First-principles data

| crystal | system | method | remark | ¹⁷O quadrupole coupling constant (C_Q) [MHz] |
|---|---|---|---|---|
| underdense amorphous InGaZnO4 of density 5.24 g/cm³ | O atom (bonded to 1 In and 2 Ga; 3.96 Å from the defect) at an O vacancy holding two H (charge +2; as one H on metal and a hydroxyl; the missing O was bonded to 2 Ga and 1 Zn; nearest metals Ga at 1.9 Å, Ga at 1.9 Å, Zn at 2.6 Å, In at 3.6 Å and Ga at 3.8 Å) | HSE06 on r²SCAN geometries | such values missed their lab check; a learned potential made the glass | 5.69 |